Zn2Ga3AlO8 (R-3m, no. 166)
functional: MACE-MPA-0+D3(BJ) (machine-learned potential)
V/N: 10.4 Å^3/atom

Mo2AsN (Pmm2, no. 25)
functional: DFT-r2SCAN
V/N: 13.2 Å^3/atom

CoNi2Cd (P4/mmm)
functional: PET-OMat-S (machine-learned potential)
V/N: 13.0 Å^3/atom

LaFeCo (Imma, no. 74)
functional: DFT-r2SCAN
V/N: 17.3 Å^3/atom

Ti3V3MoCo (R3)
functional: DFT-r2SCAN
V/N: 14.3 Å^3/atom

Mg6Ir2Ag (P-3m1, no. 164)
functional: SCAN+rVV10
V/N: 16.5 Å^3/atom

Ni2Mo2Si3Ge (P4mm)
functional: DFT-PBEsol
V/N: 12.8 Å^3/atom

HfTiAsSb (P63mc, no. 186)
functional: revTPSS
V/N: 20.4 Å^3/atom